DFT results

GFN1-xTB (tight binding) gives Ga4NP2As in Cm (biaxial ε_∥ = +2.4%, (001) plane) a lowest optical-branch frequency at the BZ center (negative for an imaginary mode) of 65.34 cm^-1.

PET-MAD-S 1.6 (machine-learned potential) predicts that MgHf3N4 in Pm-3m has a Voigt–Reuss–Hill shear modulus of 174.3 GPa, an E_VRH of 422.1 GPa, a C11 of 532.3 GPa, a C12 of 99.14 GPa, a C44 of 150.6 GPa and a Voigt-Reuss-Hill Poisson ratio ν_VRH of 0.211.

vdW-DF-C09 gives AlSbO3 in R3m a ΔH_f of -2.23 eV atom⁻¹.

optB88-vdW predicts that Mg4HgZnTe6 in P3m1 has an electron effective mass m* of 0.09 m_e.

BEEF-vdW predicts that LaScZn2 in P4/mmm has a mean atomic volume of 22.7 Å³/atom.

r²SCAN gives MgAl2SnO6 in R3 (biaxial ε_∥ = +0.5%, (0001) plane) a mean atomic volume of 9.8 Å³/atom.

r2SCAN+rVV10 predicts that TaTe2H in R3m has a mean atomic volume of 20.8 Å³/atom.

PBEsol predicts that RbKCd2P2 in P-3m1 (remark: without LO-TO splitting) has an ω_max(Γ) of 277 cm^-1.